Simulation summary

| crystal | symmetry | method | shortest distance from Ta to its first shell of neighbours [Å] | longest distance from Ta to its first shell of neighbours [Å] |
|---|---|---|---|---|
| NaLiTaNbO6 | C2 | DFT (PBE) | 1.963 | 2.052 |